Simulation summary

Calculations on a sheet of NiI3 (space group R-3) (1 layer) with LDA (remark: doubtful: it includes the strain energy of another functional's geometry) yield an energy of formation of -0.37 eV/atom.
With r²SCAN, we obtain for InAl₃AsSb₃ (space group Cm, no. 8) a volume of 29.0 Å³/atom.
Calculations on V2MoPd (space group P4/mmm) with HSE06 (remark: doubtful: it includes the strain energy of another functional's geometry) yield an energy of formation of -0.12 eV/atom.
Calculations on I substituting for S (site 1 of 2) in a sheet of Pt3TeS4Se (1 in 16) with r²SCAN yield a lattice constant a of 6.312 Å, a height between the outermost atoms of 3.453 Å, a mean distance from the doped site to its 3 nearest neighbours of 2.818 Å and a change in area per atom of 0.566 %.
Calculations on In₄Ta₃NbO₁₆ (space group C2, no. 5) with PBEsol yield a mean electron mass of 3.09 m_e.
With r²SCAN, we obtain for a neutral vacant cerium site in CeRu₂P₂ (space group I4/mmm, no. 139) (25-atom cell, from the pure elements) (remark: doubtful: it includes the strain energy of another functional's geometry) a defect formation energy of 3.22 eV.
Calculations on the (101̄1) facet of CaHfO₃ (space group R3̄, no. 148) (9.1 Å film) with r²SCAN yield a surface energy of 1.43 J/m2.
Calculations on a neutral cobalt antisite on the tantalum site in TaNbRu₄Co₂ (space group Pmm2, no. 25) (32-atom cell) with r2SCAN+rVV10 yield a density of states within about 0.4 eV of the Fermi level of 0.947 states/eV per atom, a spin polarisation near the Fermi level of -18.53 %, a net spin moment of the cell of 15.41 μB and a largest spin moment on one atom of 1.986 μB.
Calculations on IrAu₈ (space group I4/mmm, no. 139) with PET-OMAD-S (machine-learned potential) yield an energy of formation of 0.14 eV/atom.
With PBEsol, we obtain for vanadium on the molybdenum site (site 1 of 2) in γ'-MoC (1 in 16) a density of states within about 0.4 eV of the Fermi level of 0.460 states/eV per atom.
Calculations on the (11-20) surface of BaLa2Co (space group R-3m) (4.0 Å film) with vdW-DF2 (remark: doubtful: it includes the strain energy of another functional's geometry) yield a surface energy of 0.60 J/m2.
With HSE06, we obtain for the (110) facet of Ru₃GeSi₂ (space group P4/mmm, no. 123) (8.3 Å film) a calculated band gap of 0.00 eV.
With sX-LDA, we obtain for the (100) facet of KSnH (space group Ama2, no. 40) (14.0 Å film) a calculated smallest direct gap of 0.393 eV.
With r2SCAN+SOC, we obtain for V substituting for Nb in Ti2NbZn (space group P4/mmm) (1 in 8) (remark: doubtful: it includes the strain energy of another functional's geometry) a substitution energy of 0.29 eV.
With rev-vdW-DF2, we obtain for Hf₄ZrSSe₉ (space group Cm, no. 8) a volume of 24.7 Å³/atom.
With PET-OMat-S (machine-learned potential), we obtain for WIrO₄ (space group Cmmm, no. 65) (remark: doubtful: it relaxed to a cell whose proportions differ from the given one's by over 8%; without LO-TO splitting) a top optical phonon of 758 cm-1.
Calculations on Hf2Pt12AlGa (space group I4/mmm) with LDA (VWN) yield a density of states within about 0.4 eV of the Fermi level of 0.484 states/eV per atom.
With WC, we obtain for the (10-10) surface of K2HF (space group R-3m) (6.7 Å film) (remark: doubtful: it includes the strain energy of another functional's geometry) a surface energy of 0.42 J/m2.
Calculations on a (112̄0) surface slab of PdAuSnSb (about 8 Å thick, with In for the outermost Sn) with optPBE-vdW yield a work function of 4.63 eV.
With PET-OMat-S (machine-learned potential), we obtain for the (110) facet of Mo₂Pd₃ (space group I4/mmm, no. 139) (3.8 Å film) a surface energy of 1.93 J/m2.
Calculations on the (110) facet of half-Heusler HfRhAs (8.5 Å film) with LDA (remark: doubtful: it includes the strain energy of another functional's geometry) yield a surface energy of 2.04 J/m2.
Calculations on Cl substituting for F (site 5 of 5) in AgSeF5 (space group Cc) (1 in 20) with LDA yield a calculated widest gap near the Fermi level of 2.353 eV and a calculated gap between filled and empty levels of 2.353 eV.
Calculations on the (001) facet of Ta₄In (space group I4/m, no. 87) (3.5 Å film) with WC (remark: doubtful) yield a density of states within about 0.2 eV of the Fermi level of 1.020 states/eV per atom.
Calculations on germanium on the silicon site (6-fold site) in Sc₃Si₅ (space group P31m, no. 157) (1 in 15) with LDA yield a density of states within about 0.4 eV of the Fermi level of 0.382 states/eV per atom.